Calculated properties

Calculations on BOC(CH3)(CHC(CH3)(O)) adsorbed on the Ru(10-15) surface with optB88-vdW//rev-vdW-DF2 (remark: the same calculation in rev-vdW-DF2 missed its lab check) yield a reaction energy of formation from gaseous BH3, H2O, CH4 and H2 of 1.00 eV. Calculations on the aqueous oxidation of the Si-Si bond of SiH(OH)-SiH2 in the ring SiH(OH)(SiH2)3 (a cluster model of amorphous silicon) by HO2⁻ (3 further explicit waters, etchant at 1 mol/L, multistep oxidation) with PBE0-D3(BJ)/SMD//B3LYP-D4 (remark: this method missed its lab check) yield a Δ‡G at 25 °C (greatest increase from the reactants or any preceding local minimum) of 30.7 kJ/mol and a common logarithm of the transition-state theory (TST) rate per bond per second in 1 molar etchant at 25 °C of 7.4. Calculations on the electron-attachment-induced cleavage of vapor-phase AlHBr2 into neutral AlHBr and the atomic bromine anion with B2GP-PLYP-D3(BJ)//ωB97X-D3(BJ) (remark: not checked against measurements) yield an Eth (thermochemical, 0 K) of 1.04 eV. With PBEsol, we obtain for perovskite SrTiO3 with 1 La for Sr and 1 Al for Ti in 4 formula units (lowest arrangement found, (001) film at -2% biaxial strain, space group P2, pseudocubic axes a ≤ b, single domain at 0 K and fixed strain) (remark: the same calculation in r2SCAN+rVV10 missed its lab check; for one orientation of the dopants; omits the quantum motion that keeps real SrTiO3 non-polar) an average static dielectric constant of 84.9, a through-thickness static relative permittivity of 92.8, an εs along a of 60.9, a static εr along b of 101 and an εc(0) of 92.8. Calculations on the aqueous cleavage of the Si-O bond of Si(OH)2(O⁻)-OSiH3 (a cluster model of SiO2 in an alkali) by acid hydrolysis with H3O⁺ (explicit solvation by 3 further H2O, 1 mol dm⁻³ etchant, associative mechanism as an alternative to the lowest route found) with PBE0-D3(BJ)/SMD//B3LYP-D4 (remark: this method missed its lab check) yield a Δ‡G at 25 °C (greatest increase from the reactants or any preceding local minimum) of 74.9 kJ/mol. With HSE06, we obtain for a C dangling bond (backed by three Si, a C adatom over a second-layer C) near the interface of SiO2 on the polar faces of 4H-SiC (0.4 Å into the amorphous SiO2 from interface 1, the Si face (0001) of 4H-SiC against SiO2) (remark: one site in one model) a net spin magnetic moment in charge state -1 of 0.00 μB, a nearest-neighbor distance of the C atom, to Si, charge state -1 of 2.019 Å and an intrinsic atomic orbital (IAO) partial charge of C in charge state -1 of -0.96 e. With LAK on r2SCAN geometries, we obtain for an O atom (bonded to 2 Ga and 1 Zn; to 1 In, 1 Ga and 2 Zn without the defect; 3.77 Å from the defect) at interstitial H (charge +1; as a hydroxyl; nearest metals Ga at 2.3 Å, Zn at 2.6 Å, In at 2.8 Å, In at 2.9 Å and In at 3.0 Å) in InGaZnO4 with an amorphous structure (remark: such values missed their lab check; a learned potential made the glass; includes a lasting rearrangement of the glass) a ¹⁷O QCC (C_Q) of -3.89 MHz. With optB88-vdW//rev-vdW-DF2, we obtain for RhHF5(ads) on RhAl(110) with Al/Rh termination (remark: the same calculation in rev-vdW-DF2 missed its lab check; the surface itself rearranges; some starts fell apart, so it may be short-lived) a ΔEf (vs. Rh(s), HF(g), H2(g)) of -0.04 eV. Calculations on the ligand dissociation step Ru(cyclo[CH2CHCHCHCHCH])(ad) → cyclo[CH2CHCHCHCHCH](ad) + Ru(ad) on the Al-terminated (100) facet of RuAl with harmonic transition-state theory on r2SCAN+rVV10//rev-vdW-DF2 (remark: the same calculation in rev-vdW-DF2 missed its lab check on barriers; DFT didn't follow the whole path) yield a lg(k_fwd/s⁻¹) at 200 °C of -15.3, a lg(k_fwd/s⁻¹) at 300 °C of -10.7, a lg(k_fwd/s⁻¹) at 400 °C of -7.4 and a log10 of the reverse rate constant in s⁻¹ at 300 °C, per site at unit coverages of 0.5. With transition-state theory on optB88-vdW//r2SCAN+rVV10, we obtain for MoCl5 adsorbed on a full inhibitor layer of acetylacetone (enol) (bound by Hacac → C5H7O2* + ½ H2; 3.4 per nm²), less one molecule per cell, on clean TiN (100) facet (at a gas pressure of 10 Pa, in a 1.78 nm² simulation cell) (remark: not checked against measurements; with estimated vibrations) a log10 of the equilibrium fractional coverage by the intact molecule at 400 °C, ignoring reactions of 0.0. With r2SCAN + spin-orbit coupling + Boltzmann transport with a constant mean free path, we obtain for rock-salt YAs (space group #225) (geometry optimized at the r²SCAN level) (remark: not checked against measurements) a transverse orbital magnetoresistance Δρ/ρ at Bλ = 100 T nm (averaged over three axes) of 2.1 %, a transverse orbital magnetoresistance Δρ/ρ at Bλ = 1000 T nm (averaged over three axes) of 120 %, an ordinary (orbital) longitudinal magnetoresistance averaged over three axes at a field–mean-free-path product of 100 T nm of 0.076 % and an ordinary (orbital) longitudinal magnetoresistance averaged over three axes at a field–mean-free-path product of 1000 T nm of 1.2 %. With transition-state theory on r2SCAN+rVV10 (no better than guessing on published processes), we obtain for the initial uptake of (2,4-dimethylpentadienyl)(ethylcyclopentadienyl)ruthenium after the inhibitor trimethoxy(propyl)silane (100 Pa; a full layer wherever it stays) on TiN(100) (bare) versus OH-terminated a-SiO2 at 4.1 per nm² (P_prec = 10 Pa) (remark: this method missed its lab check on sticking probabilities; first steps on ideal surfaces, not a film's selectivity; one patch of a glass that a learned potential made; the limits are for a further step that takes 1 s or no time; the slab has a lower form; this approach missed its lab check on selectivity; uptake on SiO2 is rough; uptake on TiN(100) may be too high) a log₁₀ of uptake rate on TiN(100) over SiO2 (lower limit, 150 °C) of -35.8, a log₁₀ of uptake rate on TiN(100) over SiO2 (lower limit, 250 °C) of 0.0, a log₁₀ of uptake rate on TiN(100) over SiO2 (lower limit, 350 °C) of -2.7, an upper bound on log10(r_TiN(100)/r_SiO2) at 150 °C of -28.1, an upper bound on log10(r_TiN(100)/r_SiO2) at 250 °C of 2.6 and an upper bound on log10(r_TiN(100)/r_SiO2) at 350 °C of 1.1. With HSE06 ΔSCF on r2SCAN geometries, we obtain for a boron–arsenic defect pair (B_Ga–As_N) in GaN (charge 0, atom: B with 3 N at 1.63 to 1.65 Å and 1 As at 2.02 Å, part of the defect) (remark: such values missed their lab check, which had only other elements) a B 1s BE shift referenced to the boron-on-gallium defect with charge 0 of -0.81 eV. Calculations on F-43m 3C-SiC with Bi impurities filling 3.12% of the C sites (N_Bi = 1.5×10²¹ cm⁻³) (periodic neutral impurities, r2SCAN lattice of the undoped host, spin-orbit coupling neglected) with r²SCAN (remark: the same calculation in HSE06 missed its lab check) yield an optical mass m_opt of the unperturbed host bands filled to the same electron concentration of 0.372 m0 and an unscreened Drude plasma frequency of the pure host with equivalent rigid-band electron doping of 2.37 eV. With r2SCAN+rVV10 with its own Born charges and ε∞, we obtain for perovskite KTaO3 (stress-free, space group Pm-3m, pseudocubic axes a ≤ b ≤ c, single domain at 0 K and fixed strain) (remark: this method missed its lab check; the soft mode is very sensitive to the pseudopotentials) an εs along a of 207, a static εr along b of 217 and an εc(0) of 217. With r²SCAN, we obtain for a lead substitutional on hafnium in monoclinic HfO2 (space group #14) (energetically preferred configuration in each charge state) (remark: not checked against measurements) a (−2/0) CTL above the VBM of 2.46 eV, a pressure coefficient of the energy separation from the VBM up to the (0/-2) level of 40 meV/GPa and a pressure coefficient of the depth of the (0/-2) charge transition level below the conduction band edge of -34 meV/GPa. With HSE06//r2SCAN+rVV10, we obtain for the reaction HF(g) → HF(surface, split or whole) on AlN(0001) (0.75 ML NH2 and 0.25 ML NH3 filling the Al top sites) + 1.0 HF adsorbed per nm² (cell area 1.00 nm²) (remark: not checked against measurements; the polar slab has an unscreened field) an average reaction energy from zero to this coverage of -1.74 eV. With HSE06 on r2SCAN geometries, we obtain for a Zn atom (bonded to 4 O at 1.92 to 2.03 Å) in amorphous phase of In-Ga-Zn-O with 1:1:2 cation stoichiometry (non-defective cell, melt-quench realization 4) (remark: such values missed their lab check; a learned potential made the glass) a C_Q (e²qQ/h) of ⁶⁷Zn of 18.0 MHz. With PW6B95-D3(BJ)//ωB97X-D3(BJ), we obtain for the product complex for the gas-phase ligand-exchange reaction TaBr5 + AlH3 → TaHBr4 + AlH2Br (singlet state) (remark: not checked against measurements) a ΔH(298 K) relative to separated reactants of -165.6 kJ/mol. With B2GP-PLYP-D3(BJ)//ωB97X-D3(BJ), we obtain for the gas-phase dissociative ionization e⁻ + HfEtCl2 → HfEtCl + Cl⁺ + 2 e⁻ (remark: not checked against measurements; the spin-orbit correction may lower a closed shell slightly too much) an Eth (thermochemical, 0 K) of 18.09 eV. Calculations on the band of the torsion of OH bonded to Si (mixed with the rock of CH3 bonded to N; the highest in wavenumber of 3 such; one mode per cell) at the reacting site after the step O-H* + SiMe2(NMe2)2 → O-SiMe(NMe2)2* + CH4 on α-cristobalite SiO2(101) surface with 4.9 single silanol groups per nm² (simulation cell of 1.6 nm²) with rev-vdW-DF2 (remark: not checked against measurements; the product may have lower forms) yield an integrated IR absorption intensity per cell, polarised along the surface normal of 33 km/mol. Calculations on ZrO2, polar orthorhombic Pca21 structure, O sublattice 6.25% vacant with no charge compensation (Zr32O60 cell at its equilibrium lattice parameters) with r2SCAN+rVV10 yield a mean atomic charge of Zr from Bader analysis of 2.53 e and a mean atomic charge of O from Bader analysis of -1.35 e. With r2SCAN-D4//PBE0-D3(BJ), we obtain for the gas-phase reaction Mo(EtCp)2H2 → Mo(EtCp)2 + H2 (remark: not checked against measurements) a reaction enthalpy at 298 K of 113.2 kJ/mol. With HSE06 on r2SCAN geometries, we obtain for a Ga atom (bonded to 4 O at 1.82 to 1.88 Å) in amorphous phase of In-Ga-Zn-O with 2:1:1 cation stoichiometry (non-defective cell, melt-quench realization 7) (remark: such values missed their lab check; a learned potential made the glass) a C_Q(⁷¹Ga) of 11.4 MHz.